DFT results

1. rhombohedral BeHg2ZnTe4 in R3m, No. 160: GW (G₀W₀@r2SCAN) calculated minimum direct band gap 0.852 eV
2. trigonal InGaAlN3 in P3m1, No. 156, under biaxial strain of -1% in the (11-20) plane: SCAN+rVV10 calculated minimum direct band gap 1.163 eV
3. monoclinic BaSr3Mg2As4 in Cm, No. 8: evGW@r2SCAN calculated minimum direct band gap 1.796 eV
4. trigonal LaHfNbO6 in P-31c, No. 163, under biaxial strain of +0.5% in the (0001) plane: r2SCAN+D3(BJ)-ATM calculated minimum direct band gap 4.288 eV